Calculated properties

Calculations on Au2Mg5Zn (Pbam) with r²SCAN yield a nearest neighbours (Mg–Zn) of 2.72 Å and a nearest neighbours (Mg–Au) of 2.82 Å.
With r²SCAN, we obtain for CoIr2MnTa2Zn2 (P-4m2) an interband ε2 (0.5 eV) of 32, an interband ε2 (0.75 eV) of 37, an interband ε2 (1 eV) of 28, an interband ε2 (1.25 eV) of 18, an interband ε2 (1.5 eV) of 20 and an interband ε2 (2 eV) of 18.
With r²SCAN, we obtain for C2InLiO6 (R-3) a r2SCAN gap without the coupling of 4.18 eV.
With r²SCAN+rVV10, we obtain for AmCoFrS3 (Cmcm) a net moment of 0.00 μB per atom.
With r²SCAN+rVV10, we obtain for KNaSe (Pnma) a shear modulus of 15.2 GPa, a Young's modulus of 37.9 GPa, a Poisson ratio of 0.25, a density of 2.85 g/cm³, a hydrostatic bulk modulus of 24.9 GPa and a universal anisotropy index of 0.34.
With r²SCAN+rVV10 shifted to the HSE06 gap, we obtain for Cs4O5Re (I4) a refractive index at long wavelengths of 1.93, an electronic permittivity of 3.71, a refractive index at 589 nm of 2.33, a birefringence at long wavelengths of 0.121, a birefringence at 589 nm of 0.542 and an onset of direct absorption at 1 per μm of 2.02 eV.
Calculations on EuH2 (Pnma) with r²SCAN shifted to the HSE06 gap yield a theoretical onset above band gap of 0.10 eV, an onset of direct absorption at 10 per μm of 1.96 eV, a direct absorption at 589 nm of 16 per μm and an efficiency of an ideal solar cell 0.5 μm thick by direct absorption of 24.4 %.
Calculations on Co2K6O5 (P4_2/mnm) with r²SCAN+U yield an electron mass (in the ab plane) of 0.64 m_e and an electron mass (along c) of 0.61 m_e.
Calculations on Mg7Sr6 (R-3m) with r²SCAN yield a resistivity times mean free path along worst axis of 22.2 ×10⁻¹⁶ Ω m².
Calculations on Zn2Ga3 (P-3m1) with r²SCAN yield a volume of 17.8 Å³ per atom.
Calculations on YPdPt2 (P4/mmm) with r²SCAN yield a volume of 17.2 Å³ per atom.
Calculations on BaF11Zr2 (Ibam) with r²SCAN yield a log moment slope with log volume of 0.02 and a hydrostatic bulk modulus of 44.4 GPa.
With r²SCAN+U, we obtain for TlMnF4·H2O (C2/c) a gap slope with pressure of -92.0 meV/GPa, a theoretical gap slope with log volume of 2.37 eV, a log moment slope with log volume of 0.08 and a hydrostatic bulk modulus of 25.7 GPa.
With r²SCAN+U, we obtain for KO7SeV2 (Pnma) a mean Bader charge (K) of 0.90 e, a mean Bader charge (V) of 2.24 e, a mean Bader charge (Se) of 2.13 e and a mean Bader charge (O) of -1.07 e.
With GW (G0W0@r²SCAN), we obtain for Ag2SiO3 (P212121) a theoretical least direct gap of 2.34 eV, a quasiparticle weight at valence top of 0.75, a quasiparticle weight at conduction bottom of 0.80, a theoretical band gap with spin-orbit coupling of 2.33 eV and a theoretical least direct gap with spin-orbit coupling of 2.33 eV.
Calculations on InSb9Sr11 (Iba2) with r²SCAN+rVV10 yield an energy of formation of -1.23 eV per atom.